DFT results

Cu on the Al site at the coincidence interface between RuAl(110) and Ta-terminated TaN(0001) in the WC structure, 1.51 nm² of interface per solute atom, surface cell ratio 6:10, relative rotation 24.7°, residual TaN strain 1.6% / -0.5%; RPBE (remark: not checked against measurements; an idealized interface, with no sites tried inside the TaN); solute binding energy at the most stable site relative to a substitutional site in bulk RuAl, negative if bound: -0.47 eV